Simulation summary

tetragonal HgCdMg<sub>2</sub>Te<sub>4</sub> [I-4] (biaxial ε<sub>∥</sub> = +3%, (001) plane) was studied in DFT (PBEsol), where its hole conductivity effective mass (directional harmonic mean) equals 0.234 m₀, its strain energy per atom equals 6.342 meV atom⁻¹ and its ⟨σ<sub>∥</sub>⟩ (tension positive) equals 0.990 GPa.